{"formula": "Ta3NbC3", "sg": "Cm, No. 8", "xc": "PBEsol", "unit-cell edge length a [Å]": 5.384, "b [Å]": 3.107, "c lattice constant [Å]": 10.32, "ρ [g/cm3]": 13.12, "mean NN distance [Å]": 2.183, "mean separation ⟨d⟩ between tantalum and its 3 closest neighbors [Å]": 2.181}
{"formula": "CoNiSe4", "sg": "P2/m", "case": "(110) surface, 5.8 Å film", "xc": "PET-OMat-S (machine-learned potential)", "surface energy σ [J/m²]": 0.27}
{"formula": "LiGaS2", "sg": "R3m, No. 160", "case": "(11-20)-oriented surface, thickness t = 9.0 Å", "xc": "PBE", "mean NN distance [Å]": 2.345, "film thickness t from the outermost nuclear positions [Å]": 7.888, "shortest interatomic distance [Å]": 2.273}
{"formula": "MoC", "sg": "F-43m, No. 216", "case": "(110)-oriented surface, thickness t = 11.5 Å", "experiment": "MoC (phase not stated): work function 3.8 eV", "xc": "PBE", "electron work function [eV]": 4.83}
{"formula": "tetragonal YC2", "sg": "I4/mmm, No. 139", "case": "Sc substituting for Y, 1 out of 8", "xc": "LDA", "remark": "doubtful: it includes the strain energy of another functional's geometry", "substitutional energy [eV]": 0.38}
{"formula": "ordered Hf0.75Ti0.25N", "sg": "I4/mmm, No. 139", "case": "neutral Ti vacancy, 32-atom supercell, elemental reference states", "xc": "PET-OMAD-S (machine-learned potential)", "E_f [eV]": 2.16}
{"formula": "Bi2Se", "sg": "I41/amd", "case": "C substituting for Se, 1 in 8", "xc": "PBEsol", "substitutional energy [eV]": 3.96}
{"formula": "bcc Fe", "sg": "Im-3m", "case": "(110) surface, 22.0 Å film", "xc": "PBE", "mean NN distance [Å]": 2.457, "film thickness t from the outermost nuclear positions [Å]": 20.08, "shortest interatomic distance [Å]": 2.455}
{"formula": "ordered Sc0.5Al0.5N", "sg": "P4/mmm, No. 123", "case": "(110)-oriented surface, thickness t = 4.3 Å", "xc": "HSEsol", "E_vac − E_CBM [eV]": 2.19}
{"formula": "ZrV2N3", "sg": "P-3m1", "case": "(10-10) surface, 7.8 Å film", "xc": "PET-MAD-S 1.6 (machine-learned potential)", "surface energy σ [J/m²]": 2.18}
{"formula": "Nb6GaGe", "sg": "Pm-3, No. 200", "xc": "LDA", "mean density of states in a window of roughly ±0.4 eV centred on E_F [states/eV per atom]": 1.137, "mixing enthalpy with respect to Pm-3n Nb3Ge and Pm-3n Nb3Ga [meV atom⁻¹]": 0.167}
{"formula": "CuAlH4", "sg": "Cmmm, No. 65", "case": "(100)-oriented surface, thickness t = 5.9 Å", "xc": "WC", "remark": "doubtful: it includes the strain energy of another functional's geometry", "surface energy σ [J/m²]": 0.90}
{"formula": "SnGe4", "sg": "Cm", "xc": "PBE", "mean density of states in a window of roughly ±0.4 eV centred on E_F [states/eV per atom]": 0.063}
{"formula": "LiAgTa2O6", "sg": "R3", "xc": "HSE06", "computed largest energy gap near the Fermi level [eV]": 3.771, "computed energy separation between the highest filled and lowest empty states [eV]": 3.771}
{"formula": "WMoSTe3", "sg": "P-3m1", "xc": "rev-vdW-DF2", "unit-cell edge length a [Å]": 3.441, "c lattice constant [Å]": 27.38}
{"formula": "LaPd2Ge2", "sg": "I4/mmm, No. 139", "case": "(100)-oriented surface, thickness t = 6.5 Å", "xc": "PBEsol", "surface energy σ [J/m²]": 1.38}
{"formula": "Sr3CuFe2O6", "sg": "Pmmm, No. 47", "case": "As substituting for O (site 1 of 4), 16.7% As-doped", "xc": "PBEsol", "mean density of states in a window of roughly ±0.4 eV centred on E_F [states/eV per atom]": 0.515, "degree of spin polarisation around E_F [%]": -47.09, "total spin moment per cell [Bohr magnetons]": 5.453, "largest single-site spin moment (m_max) [Bohr magnetons]": 2.699}
{"formula": "Sr3CrN3", "sg": "P63/m, No. 176", "case": "(0001)-oriented surface, thickness t = 10.5 Å", "xc": "PBE", "remark": "doubtful", "mean NN distance [Å]": 2.113, "film thickness t from the outermost nuclear positions [Å]": 7.829, "shortest interatomic distance [Å]": 1.726}
{"formula": "InAl4BN6", "sg": "Cm, No. 8", "xc": "PBEsol", "atomic volume [Å³ per atom]": 10.4}
{"formula": "PbSe", "sg": "Cmcm", "case": "sheet, 3 layers", "experiment": "bulk PbSe (rocksalt, Fm-3m): smallest direct gap 0.29 eV (300 K)", "xc": "HSE06@PBE", "computed direct gap E_g,dir [eV]": 1.431}
{"formula": "KBiO3", "sg": "R-3c, No. 167", "xc": "MACE-MPA-0+D3(BJ) (machine-learned potential)", "atomic volume [Å³ per atom]": 15.3}
{"formula": "In6Al", "sg": "C2/m, No. 12", "xc": "r2SCAN+D3(BJ)-ATM", "remark": "doubtful: it includes the strain energy of another functional's geometry", "E_form [eV atom⁻¹]": 0.09}
{"formula": "GaAl3O6", "sg": "Cm", "case": "neutral O vacancy (site 5 of 6), 30-atom cell, from the pure elements", "xc": "MACE-MPA-0 (machine-learned potential)", "E_f [eV]": 6.05}
{"formula": "Co2HfSi2", "sg": "I4/mmm, No. 139", "case": "(100)-oriented surface, thickness t = 9.3 Å", "xc": "PET-MAD-S 1.6 (machine-learned potential)", "surface energy σ [J/m²]": 2.87}